Task: estimate the HSEsol result for Y3Au2Zn (space group P4/mmm).
Answer: calculated E_g 0.00 eV